First-principles data

Crystal	Case	Functional	Remark	Result
process HCl + Si(OH)2(GeH3)2 → SiCl(OH)2(GeH3) + GeH4 in the aqueous phase	undissociated molecules at 1 mol/L in pure water, no explicit solvent	r²SCAN-D4/SMD//B3LYP-D4	checked against only a few measurements	reaction free energy at 25 °C -102.8 kJ mol⁻¹
Ge at the Σ13 (431)[-111] symmetric tilt grain boundary in bcc Mo	substituting on the most compressed Mo site, one solute atom per 1.01 nm²	DFT (r2SCAN)	this method missed its lab check	segregation energy ΔE_seg from a bulk Mo substitutional site (negative if bound) -0.73 eV
an adlayer of Cp on Si-terminated TiSi(210) (axes b < c < a)	0.97 nm² cell	r²SCAN+rVV10//rev-vdW-DF2	not checked against measurements; a forced packing, past saturation	ΔE_f per adsorbate at 5.1 nm^-2 vs. CH4(g) and H2(g), mean 6.72 eV
clean monoclinic HfO2(-111)	ordered monolayer of the carboxylic acid C7H6O2 (R-COOH → RCOO* + H*, R = phenyl, H* on a surface anion), 4.58 molecules per nm², 2 per cell	rev-vdW-DF2	this kind of calculation missed its lab check	height of the monolayer's topmost atom above that of the uncoated surface, excluding hydrogen atoms 5.9 Å